First-principles data

Q: What does PET-OMat-S (machine-learned potential) give for GaIn5N6 (#187)?
A: The formation energy from the elements is 0.13 eV per atom.

Q: What does PET-OMat-S (machine-learned potential) give for 4H-silicon carbide (#186) (initial space group P63mc)?
A: The formation energy from the elements is -0.26 eV per atom.
Measurements on it find a formation enthalpy of -66.6 kJ/mol (4H).

Task: estimate the PBE result for SrGeTeSe6 (#149).
Answer: formation energy from the elements -0.29 eV per atom

Task: estimate the PBEsol result for sudburyite (PdSb) (P63/mmc).
Answer: formation energy from the elements -0.46 eV per atom

Q: What does PET-OMAD-S (machine-learned potential) give for Ag3In3AuSb (#25)?
A: The formation energy from the elements is -0.01 eV per atom.

Task: estimate the rev-vdW-DF2 result for Ti2Rh5Co2Al5 (#99) (remark: doubtful: it includes the strain energy of another functional's geometry).
Answer: formation energy from the elements -0.86 eV per atom

Q: What does PBE give for HfVMnOs (#216)?
A: The formation energy from the elements is -0.30 eV per atom.

Task: estimate the r²SCAN+rVV10 result for SnWO5 (#31) (remark: doubtful: it includes the strain energy of another functional's geometry).
Answer: formation energy from the elements -1.99 eV per atom